DFT results

Within r2SCAN, VMoP2 in P-3m1 (remark: metallic, and in good metals electrons carry most of the heat) is found to have an electronic thermal conductivity by Wiedemann Franz at 300 K of 33 W/(m K), a bulk over shear modulus of 1.38, a longitudinal sound speed of 7.99 km/s, a transverse sound speed of 4.85 km/s, a mean sound speed of 5.36 km/s, a Debye temperature of 665 K and a minimum lattice thermal conductivity of 1.7 W/(m K).